Computed values

compound  space group  expt.  theory  result
NaPaXe2Cl6  Fm-3m  -  r²SCAN+rVV10  mean atomic volume 32.4 Å3/atom
GaSeI  R3m  GaSeI (phase not stated): density 4.23 g/cm³  HSE06+D3  theoretical minimum direct band gap 0.97 eV; ρ_calc 5.30 g/cm3